Calculated properties

With r2SCAN+rVV10, we obtain for halite-type GaN with ytterbium replacing 8.33% of the host cations (fully relaxed, single Ga44Yb4N48 SQS) (remark: not checked against measurements) a unit-cell edge length a of 4.269 angstrom. Calculations on w-Al0.417In0.583N with a 180° domain wall on (10-10) (IDB* (zigzag) domain wall, one random supercell of 216 sites, no configurational averaging) with r2SCAN+rVV10 yield a single-domain lattice parameter a of 3.343 angstrom and a single-domain lattice parameter c of 5.425 angstrom.